First-principles data

Task: estimate the harmonic transition-state theory on rev-vdW-DF2 result for breakdown of CH3CH(C)OH already adsorbed on cobalt (0001) into CH3CHC* and OH* (remark: this method missed its lab check on barriers).
Answer: log10 of the forward rate constant in s⁻¹ (200 °C) 6.8, log10 of the forward rate constant in s⁻¹ (300 °C) 8.0, log10 of the forward rate constant in s⁻¹ (400 °C) 8.8 and log10 of the backward rate constant in s⁻¹ (300 °C, per site at unit coverages) 1.3

Task: estimate the harmonic transition-state theory on RPBE//rev-vdW-DF2 result for the reaction Al(CH3)2(Cp)* → Al(CH3)2* + (Cp)* on Al/Rh-terminated RhAl(110) (remark: only an estimate, as no saddle converged).
Answer: log10 of the forward rate constant in s⁻¹ (200 °C) 12.6, log10 of the forward rate constant in s⁻¹ (300 °C) 12.8, log10 of the forward rate constant in s⁻¹ (400 °C) 13.0, log10 of the backward rate constant in s⁻¹ (300 °C, per site at unit coverages) 9.4 and log10 of the reaction probability per collision from the gas (300 °C) -3.4